With HSE06, we obtain for a neutral Na-site vacancy (V_{Na}) (next to 3 S and 3 Se) in Na2Nb2SSe3 (space group P3m1) (32-atom simulation cell, with respect to the elemental phases) (remark: doubtful: it includes the strain energy of another functional's geometry) a defect formation energy of 1.34 eV.
With r2SCAN, we obtain for the (100) surface of YRuSn3 (space group I4mm) (4.7 Å film) a mean distance to the nearest neighbour of 2.698 Å.
With PBEsol+DMFT, we obtain for CoTe (space group P4/nmm) a largest lasting moment of a d shell in the paramagnet of 0.238 μB and a largest instantaneous moment of a d shell of 1.445 μB.
Calculations on Ca4GeO8Pb (space group Cmmm) with r2SCAN+rVV10 yield a calculated band gap of 2.51 eV.
With WC, we obtain for Au4Bi2Ge (space group P21/m) (remark: doubtful: it includes the strain energy of another functional's geometry) an energy of formation of 0.08 eV per atom.
Calculations on GaInSSe (space group P3m1) with rMGGAC yield a calculated band gap of 1.86 eV.
Calculations on a Pt-for-Al substitution (Pt_{Al}) in B2 AlIr (space group Pm-3m) (1/16 substitution) with HISS yield a density of states within about 0.4 eV of the Fermi level of 0.141 states/eV per atom.
Calculations on the (010) surface of Bi2InS4Cl (space group C2/m) (9.7 Å film) with r2SCAN yield a mean distance to the nearest neighbour of 2.603 Å, a distance between the film's outermost nuclei of 8.706 Å and a shortest distance between two atoms of 2.387 Å.
Calculations on Co3Cu (space group P4/mmm) with PET-OMat-S (machine-learned potential) (remark: without LO-TO splitting) yield a top optical phonon of 260 cm⁻¹.
Calculations on an isolated sheet of Cu2STe (space group P4mm) (4L) with rev-vdW-DF2 yield a density of states within about 0.2 eV of the Fermi level of 0.680 states/eV per atom.
With HISS, we obtain for Co3Fe4Pd(100) (space group I4/mmm) (9.6 Å slab) (remark: doubtful: it includes the strain energy of another functional's geometry) a surface energy of 1.83 J/m².
With r2SCAN-L, we obtain for a Pb-for-In substitution (Pb_{In}) in F3FeIn (space group Pm-3m) (1/8 substitution) (remark: doubtful: it includes the strain energy of another functional's geometry) a substitution energy of -0.27 eV.
Calculations on Ge2MnRhSr(100) (space group I-4m2) (6.2 Å slab) with PBEsol yield a surface energy of 1.39 J/m².
Calculations on the (11-20) surface of LaFe2Si (space group R3m) (7.8 Å film) with r2SCAN (remark: doubtful: it includes the strain energy of another functional's geometry) yield a surface energy of 1.50 J/m².
With r2SCAN, we obtain for La2Pt2SiGe3 (space group Amm2) a mean distance from Si to its 3 nearest neighbours of 2.463 Å.
With PBEsol, we obtain for As3Ga4InSb2(11-20) (space group R3m) (4.2 Å slab) a calculated smallest direct gap of 1.486 eV.
Calculations on a Ru-for-Mn substitution (Ru_{Mn}) in rock-salt MnN (1/16 substitution) with HSE06 (remark: not the ground state) yield a net spin moment of the cell of 59 μB and a largest spin moment on one atom of 3.779 μB.
With rSCAN, we obtain for a sheet of AlB3N2P2 (space group Cm) (1 layer) (remark: doubtful) an electron affinity of 3.58 eV.
With r2SCAN, we obtain for a neutral Y-on-Sc antisite defect (Y_{Sc}) in Sc4Y (space group C2/m) (supercell size: 30 atoms) a density of states within about 0.4 eV of the Fermi level of 1.741 states/eV per atom.
Calculations on Ca5MgS6(010) (space group C2/m) (11.8 Å slab) with GW (G0W0@r2SCAN) yield a calculated smallest direct gap of 4.234 eV.
Calculations on Ge substituting for Si in SrCu2SiS4 (space group I-42m) (1 in 4) with r2SCAN yield a substitution energy of 1.11 eV.
With PBEsol, we obtain for the (10-10) surface of Ca6NiSb2 (space group P-62m) (14.2 Å film) a density of states within about 0.2 eV of the Fermi level of 0.575 states/eV per atom.
With PBEsol, we obtain for the (11-20) surface of CsPtF6 (space group R-3m) (4.0 Å film) a density of states within about 0.2 eV of the Fermi level of 1.894 states/eV per atom.
With PBEsol, we obtain for Li3MnPt4Sn4 (space group P-43m) (remark: not the ground state) a net moment of 0.30 μB per atom.